2H-carborundum (P63mc), +1.5% (0001) biaxial strain; PBEsol; calculated bandgap 2.25 eV [measured: unstrained SiC (2H, P63mc): band gap = 3.33 eV]
Fe2Co2BC (Pm), under uniaxial strain of -3% in the [100] direction; PBEsol; calculated bandgap 0.00 eV
HfTi3Si4 (Pmmm), +4.5% biaxial strain in (001), no Poisson relaxation; r2SCAN; DOS near EF (about ±0.2 eV) 0.557 states/eV per atom; total energy per atom referenced to zero strain 47.63 meV per atom; mean in-plane stress σ∥ (positive = tensile) 10.18 GPa
Sn2Ge2Se3Te3 (Cm); PET-OMat-S (machine-learned potential); atomic volume 28.0 A^3/atom
Hf4PtS8TeSe, freestanding sheet, in-plane εxx = εyy = +0.75%; PBE; total energy per atom referenced to zero strain 1.056 meV per atom; mean normal membrane stress (tension positive) 0.578 N/m
Be3MgS3Se (R3m); PET-OMat-S (machine-learned potential); c44 26.50 GPa; isotropic Poisson ratio (VRH) 0.272; isotropic aggregate VP 6.760 km/s; speed of sound (shear waves, polycrystal) 3.784 km/s; Debye characteristic temperature from elastic data 486.4 K
YScInN3 (Imm2), +3.6% shear strain between [001] and [100]; PBEsol (remark: without LO-TO splitting); highest optical phonon frequency at Γ 547 cm^-1
SrCdF4 (P4/nmm); PBEsol; theoretical density 5.319 g/cc; mean NN distance 2.396 Å; unit cell dimension a 3.928 Å; unit-cell edge length c 11.17 Å; average nearest-neighbor distance at the 8-coordinate Cd site 2.366 Å